UVC2 (space group R-3m, No. 166)
functional: DFT-r2SCAN
E_f: -0.36 eV per atom

G-phase Hf6Co16Si7
functional: DFT-r2SCAN
E_f: -0.61 eV per atom

Sc5Sb3S (space group P6_3/mcm, No. 193)
functional: DFT-r2SCAN
E_f: -1.28 eV per atom

HoGeSi (space group Cmcm, No. 63)
functional: DFT (LDA)
E_f: -0.66 eV per atom

La2MnVO6 (space group P2_1/c, No. 14)
functional: DFT-r2SCAN
E_f: -3.13 eV per atom

FeCo2Sn3 (space group Cmmm, No. 65)
functional: DFT-r2SCAN
E_f: 0.06 eV per atom

V2In (space group P4/nmm, No. 129)
functional: DFT-r2SCAN
E_f: 0.05 eV per atom

Fe2VGa (space group Fm-3m, No. 225)
functional: DFT (LDA)
E_f: -0.36 eV per atom